We ran HSE06 hybrid DFT on a neutral W-on-Mo antisite (W_Mo) in ordered W0.5Mo0.5Al [P4mm] (32-atom simulation cell) and found that its D(E) averaged from about 0.4 eV below to about 0.4 eV above E_F is 0.365 states/eV per atom.
When the (110) FePt4Zn surface [P4/mmm] (d_slab = 3.9 Å) is calculated with HSE06 hybrid DFT (remark: doubtful: it includes the strain energy of another functional's geometry), the surface energy per unit area is 1.96 J/m2.